Relaxed structures from a DFT study of Ru(acac)3 adsorbed on Ru(10-15) precovered with 5.9 CO per nm²

They can include metastable forms and reference structures, such as a clean host or a free molecule. Learned potentials proposed many of the starting structures, and made any amorphous part.

A slab (C25H21O16Ru101), relaxed in rev-vdW-DF2 with the first 50 atoms held:
163
Lattice="14.2115 0 0 -6.4626 11.9131 0 0 0 30" pbc="T T F"
Ru 7.378 0.919 6
Ru 6.086 3.301 6
Ru 4.793 5.684 6
Ru 3.501 8.067 6
Ru 2.208 10.449 6
Ru 0.273 0.148 6.134
Ru -1.02 2.53 6.134
Ru -2.312 4.913 6.134
Ru -3.605 7.296 6.134
Ru -4.897 9.678 6.134
Ru 4.793 1.058 6.803
Ru 3.501 3.441 6.803
Ru 2.208 5.824 6.803
Ru 0.916 8.206 6.803
Ru -0.377 10.589 6.803
Ru 11.899 0.287 6.937
Ru 10.607 2.67 6.937
Ru 9.314 5.053 6.937
Ru 8.022 7.435 6.937
Ru 6.729 9.818 6.937
Ru 2.208 1.198 7.607
Ru 0.916 3.581 7.607
Ru -0.377 5.963 7.607
Ru -1.669 8.346 7.607
Ru -2.962 10.729 7.607
Ru 9.314 0.427 7.741
Ru 8.022 2.81 7.741
Ru 6.729 5.192 7.741
Ru 5.437 7.575 7.741
Ru 4.144 9.957 7.741
Ru -0.377 1.338 8.411
Ru -1.669 3.72 8.411
Ru -2.962 6.103 8.411
Ru -4.254 8.485 8.411
Ru -5.547 10.868 8.411
Ru 6.729 0.567 8.544
Ru 5.437 2.949 8.544
Ru 4.144 5.332 8.544
Ru 2.852 7.714 8.544
Ru 1.559 10.097 8.544
Ru 11.25 1.477 9.214
Ru 9.957 3.86 9.214
Ru 8.665 6.242 9.214
Ru 7.372 8.625 9.214
Ru 6.08 11.008 9.214
Ru 4.144 0.706 9.348
Ru 2.852 3.089 9.348
Ru 1.559 5.471 9.348
Ru 0.267 7.854 9.348
Ru -1.026 10.237 9.348
Ru 8.664 1.605 10
Ru 7.355 3.989 9.995
Ru 6.064 6.373 9.99
Ru 4.778 8.758 10.002
Ru 3.499 11.157 9.987
Ru 1.579 0.847 10.143
Ru 0.253 3.236 10.082
Ru -1.02 5.615 10.131
Ru -2.325 7.996 10.143
Ru -3.604 10.374 10.156
Ru 6.078 1.758 10.824
Ru 4.773 4.114 10.789
Ru 3.473 6.535 10.805
Ru 2.211 8.903 10.788
Ru 0.894 11.284 10.783
Ru 10.592 5.746 10.927
Ru 9.309 8.136 10.931
Ru 8.034 10.534 10.94
Ru 13.197 0.99 10.959
Ru 11.883 3.367 10.96
Ru 3.476 1.908 11.586
Ru 2.158 4.248 11.599
Ru -0.423 9.032 11.579
Ru -1.704 11.407 11.649
Ru 10.607 1.131 11.7
Ru 9.306 3.505 11.683
Ru 7.997 5.896 11.676
Ru 0.889 6.647 11.668
Ru 6.748 8.256 11.665
Ru 5.451 10.678 11.689
Ru 0.89 2.047 12.331
Ru -0.387 4.361 12.3
Ru -2.984 9.18 12.346
Ru -1.752 6.763 12.378
Ru -4.264 11.561 12.406
Ru 7.962 1.241 12.508
Ru 6.707 3.648 12.508
Ru 4.186 8.413 12.531
Ru 2.871 10.849 12.512
Ru 5.388 5.974 12.564
Ru 12.554 2.208 13.145
Ru 11.205 4.525 13.19
Ru 9.932 6.906 13.213
Ru 8.647 9.335 13.198
Ru 7.381 11.687 13.216
Ru 4.073 3.801 13.318
C 8.984 4.896 13.327
Ru 2.92 6.184 13.293
C 6.457 9.637 13.291
Ru 0.313 10.971 13.324
Ru 5.432 1.345 13.387
Ru 1.617 8.575 13.391
C 0.074 7.368 13.54
O 8.135 4.364 14.11
O 5.583 9.172 14.098
C 5.996 6.284 14.334
O -0.801 7.023 14.344
C 3.419 11.265 14.275
O 2.678 0.276 14.43
C 7.016 0.744 14.545
O 11.197 2.168 14.732
O 2.635 3.147 14.711
C 2.91 7.721 14.703
Ru 1.206 1.601 14.788
C 0.947 9.718 14.896
H -2.096 10.205 14.942
C 3.931 0.414 14.951
O -0.463 2.796 14.98
C 10.32 7.064 15.043
C 8.946 9.447 15.053
O 14.069 0.17 15.319
C 3.855 2.981 15.299
C 11.009 3.321 15.301
C -2.17 4.346 15.343
C 4.46 1.667 15.383
C -0.798 3.961 15.427
H 1.026 5.057 15.357
O 6.355 6.471 15.417
O 3.671 11.486 15.38
O 7.501 1.008 15.605
C -2.091 11.064 15.638
O 3.335 7.744 15.809
H 5.859 10.32 15.8
H 8.996 2.831 15.878
H -2.42 5.253 15.888
H 5.255 1.598 16.131
C 0.237 4.805 16.09
H 3.837 4.985 16.128
O 0.81 9.76 16.065
H -1.099 11.158 16.089
C 9.844 3.422 16.238
O -3.621 7.103 16.175
O -5.111 9.583 16.197
C 4.232 3.986 16.358
H 9.543 4.463 16.405
H -2.823 10.836 16.433
H 5.325 4.056 16.457
H -0.187 5.727 16.5
C 7.264 11.778 16.548
C 6.228 10.722 16.743
O 1.76 1.889 16.784
H 0.737 4.218 16.876
H 10.174 2.999 17.204
H 3.812 3.659 17.326
H 6.657 9.898 17.334
H 5.379 11.134 17.307
C 0.091 0.439 17.683
C 1.164 1.339 17.774
H 13.903 0.068 18.627
C 1.717 1.702 19.128
H 2.743 1.311 19.216
H 1.78 2.796 19.224
H 1.113 1.297 19.947

A slab (C25H21O16Ru101), relaxed in rev-vdW-DF2 with the first 50 atoms held:
163
Lattice="14.2115 0 0 -6.4626 11.9131 0 0 0 30" pbc="T T F"
Ru 7.378 0.919 6
Ru 6.086 3.301 6
Ru 4.793 5.684 6
Ru 3.501 8.067 6
Ru 2.208 10.449 6
Ru 0.273 0.148 6.134
Ru -1.02 2.53 6.134
Ru -2.312 4.913 6.134
Ru -3.605 7.296 6.134
Ru -4.897 9.678 6.134
Ru 4.793 1.058 6.803
Ru 3.501 3.441 6.803
Ru 2.208 5.824 6.803
Ru 0.916 8.206 6.803
Ru -0.377 10.589 6.803
Ru 11.899 0.287 6.937
Ru 10.607 2.67 6.937
Ru 9.314 5.053 6.937
Ru 8.022 7.435 6.937
Ru 6.729 9.818 6.937
Ru 2.208 1.198 7.607
Ru 0.916 3.581 7.607
Ru -0.377 5.963 7.607
Ru -1.669 8.346 7.607
Ru -2.962 10.729 7.607
Ru 9.314 0.427 7.741
Ru 8.022 2.81 7.741
Ru 6.729 5.192 7.741
Ru 5.437 7.575 7.741
Ru 4.144 9.957 7.741
Ru -0.377 1.338 8.411
Ru -1.669 3.72 8.411
Ru -2.962 6.103 8.411
Ru -4.254 8.485 8.411
Ru -5.547 10.868 8.411
Ru 6.729 0.567 8.544
Ru 5.437 2.949 8.544
Ru 4.144 5.332 8.544
Ru 2.852 7.714 8.544
Ru 1.559 10.097 8.544
Ru 11.25 1.477 9.214
Ru 9.957 3.86 9.214
Ru 8.665 6.242 9.214
Ru 7.372 8.625 9.214
Ru 6.08 11.008 9.214
Ru 4.144 0.706 9.348
Ru 2.852 3.089 9.348
Ru 1.559 5.471 9.348
Ru 0.267 7.854 9.348
Ru -1.026 10.237 9.348
Ru 8.664 1.605 10
Ru 7.355 3.989 9.995
Ru 6.064 6.373 9.99
Ru 4.778 8.758 10.002
Ru 3.499 11.157 9.987
Ru 1.579 0.847 10.143
Ru 0.253 3.236 10.082
Ru -1.02 5.615 10.131
Ru -2.325 7.996 10.143
Ru -3.604 10.374 10.155
Ru 6.078 1.758 10.824
Ru 4.773 4.114 10.789
Ru 3.473 6.535 10.805
Ru 2.211 8.903 10.788
Ru 0.894 11.284 10.783
Ru 10.592 5.746 10.926
Ru 9.309 8.136 10.931
Ru 8.034 10.534 10.94
Ru 13.198 0.99 10.959
Ru 11.883 3.366 10.96
Ru 3.476 1.908 11.586
Ru 2.158 4.248 11.599
Ru -0.423 9.032 11.581
Ru -1.704 11.407 11.649
Ru 10.607 1.131 11.7
Ru 9.306 3.506 11.684
Ru 7.996 5.896 11.675
Ru 0.889 6.647 11.667
Ru 6.748 8.256 11.665
Ru 5.451 10.678 11.689
Ru 0.889 2.047 12.331
Ru -0.387 4.361 12.3
Ru -2.985 9.18 12.345
Ru -1.753 6.764 12.379
Ru -4.265 11.561 12.406
Ru 7.962 1.241 12.507
Ru 6.707 3.648 12.508
Ru 4.186 8.412 12.53
Ru 2.871 10.849 12.512
Ru 5.388 5.974 12.564
Ru 12.554 2.208 13.146
Ru 11.208 4.527 13.19
Ru 9.93 6.906 13.213
Ru 8.648 9.335 13.199
Ru 7.381 11.688 13.216
Ru 4.074 3.801 13.318
C 8.984 4.896 13.327
Ru 2.92 6.184 13.292
C 6.457 9.637 13.292
Ru 0.315 10.973 13.325
Ru 5.432 1.346 13.387
Ru 1.617 8.576 13.392
C 0.059 7.39 13.537
O 8.136 4.363 14.11
O 5.583 9.172 14.098
C 5.995 6.284 14.335
O -0.813 7.045 14.344
C 3.427 11.272 14.271
O 2.678 0.273 14.432
C 7.02 0.75 14.543
O 11.198 2.182 14.734
O 2.637 3.143 14.71
C 2.901 7.718 14.706
Ru 1.207 1.6 14.788
C 0.957 9.727 14.896
H -2.093 10.202 14.936
C 3.932 0.41 14.951
O -0.46 2.797 14.981
C 10.3 7.058 15.047
C 8.95 9.455 15.052
O 14.068 0.17 15.319
C 3.857 2.977 15.298
C 11.017 3.336 15.302
C -2.158 4.357 15.339
H 1.021 5.087 15.3
C 4.461 1.663 15.384
C -0.786 3.969 15.416
O 6.353 6.471 15.418
O 3.684 11.497 15.374
O 7.506 1.017 15.602
C -2.088 11.059 15.634
O 3.325 7.735 15.813
H 5.864 10.313 15.802
H 9.006 2.848 15.888
H -2.402 5.269 15.88
H 5.256 1.594 16.131
C 0.258 4.819 16.056
H 3.839 4.981 16.127
O 0.827 9.773 16.066
H -1.095 11.154 16.084
C 9.855 3.442 16.243
O -3.652 7.091 16.181
O -5.103 9.595 16.195
C 4.235 3.983 16.357
H 9.554 4.483 16.406
H -2.817 10.828 16.43
H 5.327 4.052 16.456
H -0.163 5.735 16.483
C 7.258 11.784 16.548
C 6.231 10.719 16.745
O 1.75 1.9 16.785
H 0.79 4.233 16.821
H 10.188 3.024 17.21
H 3.814 3.656 17.325
H 6.668 9.899 17.334
H 5.379 11.123 17.311
C 0.072 0.458 17.683
C 1.14 1.363 17.776
H 13.877 0.094 18.627
C 1.666 1.758 19.131
H 2.714 1.433 19.223
H 1.66 2.855 19.227
H 1.084 1.319 19.949

A slab (C25H21O16Ru101), relaxed in rev-vdW-DF2 with the first 50 atoms held:
163
Lattice="14.2115 0 0 -6.4626 11.9131 0 0 0 30" pbc="T T F"
Ru 7.378 0.919 6
Ru 6.086 3.301 6
Ru 4.793 5.684 6
Ru 3.501 8.067 6
Ru 2.208 10.449 6
Ru 0.273 0.148 6.134
Ru -1.02 2.53 6.134
Ru -2.312 4.913 6.134
Ru -3.605 7.296 6.134
Ru -4.897 9.678 6.134
Ru 4.793 1.058 6.803
Ru 3.501 3.441 6.803
Ru 2.208 5.824 6.803
Ru 0.916 8.206 6.803
Ru -0.377 10.589 6.803
Ru 11.899 0.287 6.937
Ru 10.607 2.67 6.937
Ru 9.314 5.053 6.937
Ru 8.022 7.435 6.937
Ru 6.729 9.818 6.937
Ru 2.208 1.198 7.607
Ru 0.916 3.581 7.607
Ru -0.377 5.963 7.607
Ru -1.669 8.346 7.607
Ru -2.962 10.729 7.607
Ru 9.314 0.427 7.741
Ru 8.022 2.81 7.741
Ru 6.729 5.192 7.741
Ru 5.437 7.575 7.741
Ru 4.144 9.957 7.741
Ru -0.377 1.338 8.411
Ru -1.669 3.72 8.411
Ru -2.962 6.103 8.411
Ru -4.254 8.485 8.411
Ru -5.547 10.868 8.411
Ru 6.729 0.567 8.544
Ru 5.437 2.949 8.544
Ru 4.144 5.332 8.544
Ru 2.852 7.714 8.544
Ru 1.559 10.097 8.544
Ru 11.25 1.477 9.214
Ru 9.957 3.86 9.214
Ru 8.665 6.242 9.214
Ru 7.372 8.625 9.214
Ru 6.08 11.008 9.214
Ru 4.144 0.706 9.348
Ru 2.852 3.089 9.348
Ru 1.559 5.471 9.348
Ru 0.267 7.854 9.348
Ru -1.026 10.237 9.348
Ru 8.648 1.628 10.002
Ru 7.377 4.002 10.004
Ru 6.075 6.366 9.998
Ru 4.783 8.763 10.01
Ru 3.474 11.149 10.011
Ru 0.255 3.229 10.085
Ru -1.018 5.617 10.119
Ru -2.313 7.991 10.142
Ru 1.574 0.861 10.157
Ru -3.606 10.368 10.152
Ru 6.055 1.752 10.773
Ru 4.76 4.128 10.787
Ru 3.48 6.527 10.822
Ru 2.229 8.904 10.803
Ru 0.903 11.268 10.783
Ru 10.592 5.746 10.944
Ru 9.303 8.148 10.92
Ru 8.02 10.546 10.941
Ru 13.2 0.998 10.986
Ru 11.877 3.348 10.956
Ru 3.505 1.888 11.597
Ru 2.145 4.228 11.611
Ru -0.404 9.054 11.599
Ru -1.708 11.419 11.611
Ru 10.584 1.178 11.699
Ru 9.304 3.513 11.689
Ru 0.886 6.65 11.652
Ru 6.743 8.26 11.656
Ru 5.47 10.652 11.736
Ru 7.953 5.867 11.775
Ru -0.422 4.347 12.304
Ru -2.978 9.17 12.342
Ru 0.878 2.051 12.369
Ru -1.695 6.741 12.363
Ru -4.274 11.558 12.399
Ru 6.669 3.636 12.546
Ru 5.34 5.942 12.489
Ru 4.196 8.373 12.54
Ru 2.843 10.839 12.548
Ru 7.946 1.244 12.579
Ru 11.291 4.552 13.12
Ru 12.553 2.275 13.237
Ru 9.971 6.952 13.187
Ru 8.669 9.356 13.193
C 4.516 11.772 13.232
Ru 5.395 1.291 13.341
Ru 4.077 3.807 13.332
Ru 2.926 6.169 13.287
C 6.505 9.543 13.333
Ru 0.302 10.946 13.279
Ru 7.422 11.677 13.253
Ru 1.667 8.581 13.423
C 0.191 7.286 13.582
C 8.063 6.559 13.781
O 5.664 9.054 14.142
O 11.576 0.313 14.238
O 2.762 0.183 14.413
C 8.509 1.238 14.387
C 6.976 3.705 14.394
O -0.669 6.86 14.354
O 2.707 3.028 14.711
O 11.078 3.177 14.723
O 7.348 6.551 14.729
C 3.007 7.672 14.694
Ru 1.286 1.505 14.821
C 1.363 9.898 14.846
H -1.909 10.123 14.777
C 4.053 0.32 14.872
C -3.515 7.003 14.932
C 9.082 9.401 15.033
O -0.352 2.728 15.205
C 4.569 1.578 15.342
C 3.925 2.884 15.309
O -0.035 0.064 15.355
O 8.825 1.22 15.502
O 7.177 3.727 15.539
H 1.244 4.924 15.454
C -1.914 10.959 15.506
C 11.242 3.858 15.845
O 3.434 7.715 15.799
C -0.468 3.786 15.945
H 9.291 4.754 15.933
H -0.907 11.08 15.927
H 5.407 1.505 16.047
O -3.088 7.096 16.007
O 1.425 10.256 15.97
H 3.835 4.863 16.185
O -4.914 9.452 16.173
H 6.442 9.739 16.191
H 5.309 11.084 16.18
C -1.733 4.243 16.348
H -2.601 10.662 16.318
C 4.214 3.86 16.423
C 0.742 4.552 16.367
H 5.286 3.93 16.631
C 9.99 4.207 16.579
C 7.331 11.654 16.568
C 6.201 10.689 16.688
O 1.911 1.644 16.811
H 9.484 3.273 16.866
H 1.47 3.913 16.88
H 0.469 5.41 16.993
H -1.747 5.001 17.13
H 3.71 3.499 17.337
H 10.203 4.804 17.473
C 0.207 0.23 17.714
H 5.973 10.493 17.741
C 1.332 1.069 17.797
H 7.558 11.771 18.656
H 3.003 1.015 19.132
C 1.953 1.346 19.142
H 1.958 2.43 19.331
H 1.426 0.84 19.958

A slab (C25H21O16Ru101), relaxed in rev-vdW-DF2 with the first 50 atoms held:
163
Lattice="14.2115 0 0 -6.4626 11.9131 0 0 0 30" pbc="T T F"
Ru 7.378 0.919 6
Ru 6.086 3.301 6
Ru 4.793 5.684 6
Ru 3.501 8.067 6
Ru 2.208 10.449 6
Ru 0.273 0.148 6.134
Ru -1.02 2.53 6.134
Ru -2.312 4.913 6.134
Ru -3.605 7.296 6.134
Ru -4.897 9.678 6.134
Ru 4.793 1.058 6.803
Ru 3.501 3.441 6.803
Ru 2.208 5.824 6.803
Ru 0.916 8.206 6.803
Ru -0.377 10.589 6.803
Ru 11.899 0.287 6.937
Ru 10.607 2.67 6.937
Ru 9.314 5.053 6.937
Ru 8.022 7.435 6.937
Ru 6.729 9.818 6.937
Ru 2.208 1.198 7.607
Ru 0.916 3.581 7.607
Ru -0.377 5.963 7.607
Ru -1.669 8.346 7.607
Ru -2.962 10.729 7.607
Ru 9.314 0.427 7.741
Ru 8.022 2.81 7.741
Ru 6.729 5.192 7.741
Ru 5.437 7.575 7.741
Ru 4.144 9.957 7.741
Ru -0.377 1.338 8.411
Ru -1.669 3.72 8.411
Ru -2.962 6.103 8.411
Ru -4.254 8.485 8.411
Ru -5.547 10.868 8.411
Ru 6.729 0.567 8.544
Ru 5.437 2.949 8.544
Ru 4.144 5.332 8.544
Ru 2.852 7.714 8.544
Ru 1.559 10.097 8.544
Ru 11.25 1.477 9.214
Ru 9.957 3.86 9.214
Ru 8.665 6.242 9.214
Ru 7.372 8.625 9.214
Ru 6.08 11.008 9.214
Ru 4.144 0.706 9.348
Ru 2.852 3.089 9.348
Ru 1.559 5.471 9.348
Ru 0.267 7.854 9.348
Ru -1.026 10.237 9.348
Ru 8.664 1.624 10.002
Ru 7.381 3.997 10.008
Ru 6.074 6.363 10.007
Ru 4.776 8.767 10.005
Ru 3.498 11.159 9.985
Ru 1.582 0.85 10.142
Ru 0.256 3.234 10.079
Ru -1.019 5.606 10.121
Ru -2.323 7.992 10.143
Ru -3.6 10.369 10.154
Ru 6.073 1.745 10.796
Ru 4.755 4.133 10.781
Ru 3.493 6.534 10.803
Ru 2.212 8.883 10.784
Ru 0.894 11.294 10.78
Ru 9.304 8.143 10.915
Ru 8.03 10.54 10.93
Ru 13.203 0.984 10.959
Ru 11.878 3.362 10.955
Ru 10.573 5.737 10.96
Ru 3.485 1.91 11.579
Ru 2.159 4.236 11.618
Ru -0.416 9.023 11.588
Ru 10.604 1.133 11.697
Ru 9.297 3.505 11.72
Ru 0.879 6.659 11.656
Ru 6.736 8.281 11.662
Ru 5.447 10.681 11.684
Ru -1.7 11.413 11.651
Ru 7.962 5.86 11.758
Ru 0.89 2.039 12.333
Ru -0.393 4.353 12.296
Ru -2.988 9.167 12.347
Ru -1.714 6.739 12.362
Ru -4.253 11.557 12.394
Ru 7.975 1.247 12.505
Ru 6.675 3.639 12.55
Ru 5.339 5.941 12.495
Ru 4.175 8.408 12.502
Ru 2.859 10.832 12.504
Ru 12.569 2.189 13.139
Ru 11.324 4.538 13.18
Ru 9.933 6.951 13.2
Ru 8.678 9.355 13.18
Ru 0.317 10.957 13.242
Ru 7.38 11.656 13.226
Ru 2.909 6.193 13.324
C 6.437 9.646 13.301
Ru 5.44 1.32 13.375
Ru 4.059 3.775 13.35
Ru 1.584 8.616 13.398
C 0.123 7.358 13.567
C 7.972 6.63 13.707
O 5.59 9.121 14.092
O -0.769 6.971 14.333
C 3.391 11.236 14.268
O 2.73 0.183 14.421
C 6.91 3.786 14.409
C 7.041 0.676 14.501
O 7.221 6.648 14.633
O 11.169 2.126 14.695
O 2.61 3.018 14.677
Ru 1.214 1.467 14.787
H -1.979 10.154 14.827
C 4.007 0.355 14.896
O -0.468 2.635 15.014
C 3.658 6.764 14.966
C 10.451 6.906 15.006
C -5.049 9.454 14.998
H 1.044 4.949 15.241
C 1.497 9.077 15.224
O 14.103 0.017 15.32
C 3.803 2.903 15.327
C 11.039 3.244 15.325
C 4.488 1.621 15.363
C -0.76 3.828 15.424
C -2.122 4.244 15.365
O 3.649 11.464 15.372
C -1.945 11 15.54
O 7.491 0.834 15.6
O 7.047 3.887 15.558
H -2.342 5.148 15.926
H -0.925 11.111 15.929
H 9.09 2.659 15.991
C 0.307 4.678 16.022
O 4.119 7.134 15.966
H 5.284 1.572 16.112
O -3.494 6.928 16.139
O -4.774 9.547 16.123
H 5.454 10.653 16.11
C 9.882 3.364 16.261
H 9.494 4.39 16.302
H 6.771 9.497 16.252
H 3.31 4.67 16.444
O 1.398 9.286 16.363
H -2.609 10.733 16.38
C 4.017 3.836 16.494
H 5.038 4.236 16.526
H -0.102 5.593 16.462
C 7.352 11.534 16.539
C 6.365 10.429 16.672
O 1.76 1.73 16.779
H 0.862 4.09 16.769
H 10.243 3.108 17.273
H 3.839 3.281 17.43
C 0.199 0.159 17.679
H 6.113 10.259 17.725
C 1.226 1.115 17.766
H 7.608 11.644 18.62
C 1.801 1.461 19.116
H 2.839 1.098 19.17
H 1.833 2.554 19.238
H 1.229 1.017 19.938

A slab (C25H21O16Ru101, net moment 1.7 μB), relaxed in rev-vdW-DF2 with the first 50 atoms held:
163
Lattice="14.2115 0 0 -6.4626 11.9131 0 0 0 30" pbc="T T F"
Ru 7.378 0.919 6
Ru 6.086 3.301 6
Ru 4.793 5.684 6
Ru 3.501 8.067 6
Ru 2.208 10.449 6
Ru 0.273 0.148 6.134
Ru -1.02 2.53 6.134
Ru -2.312 4.913 6.134
Ru -3.605 7.296 6.134
Ru -4.897 9.678 6.134
Ru 4.793 1.058 6.803
Ru 3.501 3.441 6.803
Ru 2.208 5.824 6.803
Ru 0.916 8.206 6.803
Ru -0.377 10.589 6.803
Ru 11.899 0.287 6.937
Ru 10.607 2.67 6.937
Ru 9.314 5.053 6.937
Ru 8.022 7.435 6.937
Ru 6.729 9.818 6.937
Ru 2.208 1.198 7.607
Ru 0.916 3.581 7.607
Ru -0.377 5.963 7.607
Ru -1.669 8.346 7.607
Ru -2.962 10.729 7.607
Ru 9.314 0.427 7.741
Ru 8.022 2.81 7.741
Ru 6.729 5.192 7.741
Ru 5.437 7.575 7.741
Ru 4.144 9.957 7.741
Ru -0.377 1.338 8.411
Ru -1.669 3.72 8.411
Ru -2.962 6.103 8.411
Ru -4.254 8.485 8.411
Ru -5.547 10.868 8.411
Ru 6.729 0.567 8.544
Ru 5.437 2.949 8.544
Ru 4.144 5.332 8.544
Ru 2.852 7.714 8.544
Ru 1.559 10.097 8.544
Ru 11.25 1.477 9.214
Ru 9.957 3.86 9.214
Ru 8.665 6.242 9.214
Ru 7.372 8.625 9.214
Ru 6.08 11.008 9.214
Ru 4.144 0.706 9.348
Ru 2.852 3.089 9.348
Ru 1.559 5.471 9.348
Ru 0.267 7.854 9.348
Ru -1.026 10.237 9.348
Ru 8.671 1.62 10.018
Ru 7.377 4.005 10.022
Ru 6.087 6.386 10.018
Ru 4.796 8.772 10.02
Ru 3.5 11.147 10.026
Ru 1.554 0.84 10.127
Ru 0.269 3.23 10.135
Ru -1.022 5.606 10.131
Ru -2.325 7.994 10.129
Ru -3.608 10.374 10.135
Ru 6.076 1.756 10.764
Ru 4.785 4.134 10.769
Ru 3.493 6.528 10.774
Ru 2.194 8.899 10.763
Ru 0.907 11.287 10.766
Ru 13.169 0.983 10.94
Ru 11.867 3.353 10.914
Ru 10.586 5.739 10.922
Ru 9.29 8.122 10.928
Ru 7.991 10.507 10.901
Ru 3.45 1.872 11.585
Ru 2.167 4.266 11.63
Ru 0.878 6.648 11.609
Ru -0.422 9.02 11.589
Ru -1.705 11.411 11.629
Ru 10.575 1.095 11.714
Ru 9.278 3.504 11.704
Ru 7.992 5.878 11.72
Ru 6.694 8.254 11.721
Ru 5.406 10.649 11.713
Ru 0.927 2.042 12.344
Ru -0.416 4.389 12.349
Ru -1.676 6.803 12.328
Ru -4.289 11.557 12.33
Ru -2.958 9.189 12.359
Ru 7.995 1.253 12.48
Ru 6.695 3.625 12.464
Ru 5.417 6.017 12.486
Ru 4.112 8.415 12.469
Ru 2.803 10.759 12.475
Ru 12.578 2.211 13.19
Ru 11.291 4.582 13.167
Ru 10.057 6.944 13.202
Ru 8.7 9.4 13.175
Ru 7.437 11.724 13.197
Ru 5.471 1.403 13.333
Ru 4.155 3.812 13.318
Ru 2.908 6.188 13.326
Ru 0.28 10.965 13.318
Ru 1.557 8.537 13.359
C 11.025 2.857 14.354
C -4.25 8.517 14.563
C 7.503 10.146 14.627
C 13.334 1.062 14.745
C 4.26 5.34 14.677
C 6.67 0.537 14.757
C 4.613 2.502 14.828
C 10.374 5.734 14.761
C 0.619 9.594 14.822
C 2.326 7.444 14.879
O 10.228 2.514 15.143
H 4.248 11.209 15.338
O -3.821 8.781 15.63
H -0.979 4.968 15.691
O 4.739 5.597 15.727
O 7.025 9.9 15.672
O 7.07 0.72 15.853
O 13.459 1.118 15.912
H 7.653 3.578 15.912
O 10.307 5.576 15.921
O 0.276 9.501 15.944
O 4.375 2.397 15.978
O 2.383 7.388 16.055
H 0.269 3.888 16.327
C 3.89 10.854 16.322
H 2.797 10.974 16.332
H 4.158 9.796 16.431
C -0.38 4.739 16.589
H 0.235 5.61 16.842
C 7.429 3.941 16.931
H 7.714 5.001 16.964
H 6.356 3.828 17.115
O 10.52 1.004 17.424
C 4.495 11.707 17.396
O 12.236 3.271 17.497
C -1.297 4.341 17.709
C 8.261 3.154 17.894
O 9.502 3.487 17.941
H 5.803 10.18 18.106
C 5.485 11.209 18.258
H 6.628 1.948 18.553
C 7.691 2.139 18.686
Ru 10.94 2.403 18.751
C -1.366 5.117 18.878
H -0.75 6.014 18.914
C 12.636 0.05 19.214
O 12.392 1.286 19.506
C 8.36 1.414 19.676
H -5.96 11.882 19.678
H 7.436 10.296 19.762
O 9.624 1.506 19.943
C -2.162 4.837 19.995
C 7.324 11.365 19.97
O 11.269 3.819 20.122
H 6.549 0.408 20.301
H 1.589 11.354 20.429
C 7.616 0.445 20.549
H -1.498 6.622 21.029
H 7.186 11.524 21.049
C -2.152 5.757 21.184
H -3.177 6.105 21.382
H 7.738 0.728 21.604
H -1.821 5.202 22.074
